Calculated properties

zinc-blende ZnTe, pair made of a H interstitial defect and a H interstitial defect, charge state 0, near-D2d symmetry by PBEsol at r2SCAN's lattice -> H–H bond length at the defect (64-site supercell, single k-point) 0.774 Å